Computed values

formula, case, functional, remark, result
the aqueous cleavage of the Hf-O bond of Hf(OH)3-OHf(OH)3 (a cluster model of HfO2) by H2O2 (keeping its O-O bond), "3 further explicit waters, etchant at 1 mol/L, a path on which the metal first binds the new group", PBE0-D3(BJ)/SMD//B3LYP-D4, "this method missed its lab check; includes the metal's uptake of water; the metal may hold too few waters; forms with a further bridge, which can be much lower, were left out", "Gibbs free energy of the third intermediate (bond intact, new non-water ligand on the metal) relative to the separated reactants at 25 °C -72.1 kJ mol⁻¹; ΔG_TS4 relative to the sum of the isolated reactants (transfer of 2 H, T = 25 °C) -24.5 kJ mol⁻¹; Gibbs energy of the fourth intermediate relative to the separated reactants (with the bond whole and a new group other than water on the metal, 25 °C) -30.3 kJ/mol; ΔG(TS5, Hf-O breaking) at 25 °C relative to separated reactants -25.9 kJ mol⁻¹; free energy of the product complex with respect to the isolated reactants at 25 °C -36.2 kJ mol⁻¹"
HF₂⁻-mediated Si–Ge bond scission in the SiGe model cluster SiF₃-GeH₃ in water, "3 additional explicit H₂O, etchant at 1 mol L⁻¹, associative reaction path", r2SCAN-D4/SMD//B3LYP-D4, this method missed its lab check, "relative free energy ΔG of the bond-cleaved intermediate Int3 bearing a new group on the centre at 25 °C (separated reactants taken as zero) -16.4 kJ mol⁻¹; ΔG_TS4 relative to the sum of the isolated reactants (transfer of 2 H, T = 25 °C) -14.4 kJ mol⁻¹"